Within vdW-DF2, stannite Cu2CdGeSe4 in I-42m, no. 121 is found to have a R(589 nm) of 27.11 %, a n(589 nm) of 2.628, a k at 589 nm of 1.122, a n(193 nm) of 1.572 and a k at 193 nm of 1.865.